Computed values

RbKAgSeCl (space group Cmc21)
functional: QSGW
computed band gap: 2.60 eV

Zr4Nb4Si8Sb4Se3S (space group P4mm)
functional: PBEsol
modulus of rigidity (G): 96 GPa
modulus of elasticity in tension: 233 GPa

alpha-quartz-type gallium arsenate(01-12) surface (space group P3121, #152)
functional: r2SCAN+rVV10
semilocal ionisation potential IP = E_vac − EV: 9.62 eV
electron affinity at the semilocal level: 5.51 eV

Nb-Pt-Zn compound NbPt2Zn (space group I4/mmm, #139)
functional: r²SCAN
modulus of rigidity (G): 60 GPa
modulus of elasticity in tension: 165 GPa